GaMgNiRu (F-43m), (110)-oriented surface, 6.3 Å thick film / r²SCAN / density of states within about 0.2 eV of the Fermi energy 0.786 states/eV per atom
La4LuO9Sc (Cm), Cl-for-O substitution (Cl_O) (site 1 of 9), 1 out of 18 / HSE (remark: doubtful: two programs disagree under PBEsol) / substitution energy 2.50 eV
MgSi2SrZn2 (C2/m) / PET-OMat-S (machine-learned potential) / V/N 20.4 Å3/atom
BeHgS4Zn2 (R3m) / HSE / calculated Eg 2.09 eV